First-principles data

According to r²SCAN, Sc$_{2}$Al$_{2}$BiSb (I4mm) has a heat of formation of -0.5 eV per atom. According to r2SCAN+D3(BJ), Sn$_{2}$TiS$_{2}$Se$_{4}$ (P3m1) has a cell volume per atom of 24 A^3/atom. According to r2SCAN+SOC, Cu$_{6}$SnWSeS$_{7}$ (R3m) has an excess enthalpy over a mechanical mixture of F$\bar{4}$3m Cu$_{6}$SnWSe$_{8}$ and F$\bar{4}$3m Cu$_{6}$SnWS$_{8}$ of 0.680 meV per atom. According to r²SCAN, Pt$_{7}$Ni$_{2}$ (P$\bar{3}$1m) (under 7.5 GPa) has a lowest q = 0 optical phonon frequency ν$_{opt}$ (minus sign if imaginary) of 67.19 cm^-1. At the DSH level, PS$_{2}$ (C2) shows a calculated direct band gap of 3.420 eV. At the SevenNet-l3i5 (machine-learned potential) level, TaMo2N (Cmmm) (remark: without LO-TO splitting) shows a highest optical phonon frequency at Γ of 569 cm^-1. At the r²SCAN level, HfV$_{2}$Rh$_{9}$ (P$\bar{3}$m1) ((0001) in-plane biaxial strain of +1.6%) shows a strain perpendicular to the (0001) plane of -0.844 %. At the PET-MAD-S 1.6 (machine-learned potential) level, Sc$_{5}$Au (C2/m) shows an incompressibility of 62 GPa.